DFT results

Q: What does strained cells' levels (r2SCAN, without spin-orbit coupling) give for magnesium gallium tin nitride (MgGa₂SnN₄) (space group Pc, #7) (temperature: 900, bands: hse06, carriers: electrons, doping: 19)?
A: The electron deformation potential is 4.2 eV.

Q: What does strained cells' levels (r2SCAN, without spin-orbit coupling) give for magnesium cadmium zinc sulfide (Mg₂CdZn₂S₅) (space group I-4m2, #119)?
A: The electron deformation potential is 4.2 eV.

Q: What does strained cells' levels (r2SCAN, without spin-orbit coupling) give for InMg₂SbN₄ (space group Pc, #7) (temperature: 900, bands: hse06, carriers: electrons, doping: 19)?
A: The electron deformation potential is 2.0 eV.

Task: estimate the strained cells' levels (r2SCAN, without spin-orbit coupling) result for Rb2WO4 (space group C2/m).
Answer: electron deformation potential 1.4 eV

Q: What does strained cells' levels (r2SCAN, without spin-orbit coupling) give for ordered AlSb₀.₅P₀.₅ (space group I-42d, #122)?
A: The electron deformation potential is 2.7 eV.

Q: What does strained cells' levels (r2SCAN, without spin-orbit coupling) give for SnBe₂GeSb₄ (space group I-4, #82)?
A: The electron deformation potential is 1.0 eV.

Q: What does strained cells' levels (r2SCAN, without spin-orbit coupling) give for KYTe2 (space group R-3m)?
A: The electron deformation potential is 2.9 eV.

Q: What does strained cells' levels (r2SCAN, without spin-orbit coupling) give for stannite GaZn₂CuS₄?
A: The electron deformation potential is 6.9 eV.

Task: estimate the strained cells' levels (r2SCAN, without spin-orbit coupling) result for CsSO2F (space group Pnma).
Answer: electron deformation potential 1.1 eV

Task: estimate the strained cells' levels (r2SCAN, without spin-orbit coupling) result for HfH₂S (space group P-3m1, #164) (temperature: 600, bands: hse06, carriers: electrons, doping: 19).
Answer: electron deformation potential 2.1 eV

Q: What does strained cells' levels (r2SCAN, without spin-orbit coupling) give for potassium hydride (KH) (space group Fm-3m, #225)?
A: The electron deformation potential is 0.1 eV.

Q: What does strained cells' levels (r2SCAN, without spin-orbit coupling) give for ZnBeO2 (space group I-42d) (temperature: 300, bands: hse06, carriers: electrons, doping: 19)?
A: The electron deformation potential is 4.6 eV.

Q: What does strained cells' levels (r2SCAN, without spin-orbit coupling) give for stannite SnMgCu₂S₄?
A: The electron deformation potential is 4.3 eV.

Q: What does strained cells' levels (r2SCAN, without spin-orbit coupling) give for CdMgGe₂As₄ (space group I-4, #82) (temperature: 900, bands: hse06, carriers: electrons, doping: 19)?
A: The electron deformation potential is 6.3 eV.

Q: What does strained cells' levels (r2SCAN, without spin-orbit coupling) give for bismuth magnesium telluride (Bi₂MgTe₄) (space group R-3m, #166)?
A: The electron deformation potential is 2.4 eV.

Task: estimate the strained cells' levels (r2SCAN, without spin-orbit coupling) result for Sb₂AsS₂ (space group C2/m, #12).
Answer: electron deformation potential 4.9 eV

Q: What does strained cells' levels (r2SCAN, without spin-orbit coupling) give for barium strontium uranium oxide (Ba₂SrUO₆) (space group P2₁/c, #14)?
A: The electron deformation potential is 0.2 eV.

Q: What does strained cells' levels (r2SCAN, without spin-orbit coupling) give for Cd₃Se₂S (space group Cc, #9)?
A: The electron deformation potential is 4.1 eV.

Task: estimate the strained cells' levels (r2SCAN, without spin-orbit coupling) result for scandium indium selenide (Sc₃InSe₆) (space group R3, #146).
Answer: electron deformation potential 0.3 eV

Task: estimate the strained cells' levels (r2SCAN, without spin-orbit coupling) result for zinc indium gallium telluride (ZnInGaTe₄) (space group I-4, #82).
Answer: electron deformation potential 2.5 eV

Task: estimate the strained cells' levels (r2SCAN, without spin-orbit coupling) result for ZnCu₂SiTe₄ (space group I-42m, #121).
Answer: electron deformation potential 4.3 eV

Q: What does strained cells' levels (r2SCAN, without spin-orbit coupling) give for K2AgP (space group Cmcm)?
A: The electron deformation potential is 1.5 eV.

Task: estimate the strained cells' levels (r2SCAN, without spin-orbit coupling) result for Li₂SiSe₃ (space group Cmc2₁, #36).
Answer: electron deformation potential 2.1 eV

Q: What does strained cells' levels (r2SCAN, without spin-orbit coupling) give for HgBeTe2 (space group I-42d)?
A: The electron deformation potential is 3.8 eV.